First-principles data

Q: What does ΔSCF r²SCAN with Berry-phase dipoles give for NV (charge state −1, side Sn ×3) in zinc-blende SiC under an applied strain of (−1, −1, +2)%?
A: The Δμz is -0.132 D.